Formula; Space group; Theory; Remark; Result
InSbO4; P4/m; r2SCAN; -; volume 15.4 Å3/atom
cubic BaCs₂SiO₄; P2₁3, #198; HSE06; -; calculated bandgap energy 5.56 eV
LaCu6Ti4Ru4O24; Pmm2; r2SCAN; the magnetic order is undecided; "largest local moment 1.07 Bohr magnetons; saturation magnetisation μ_0M_s 0.14 T; Fermi-level spin polarization magnitude 100 %"
rhombohedral IrMg₂₄N₁₅; R3̄, #148; HSEsol; -; calculated bandgap energy 2.16 eV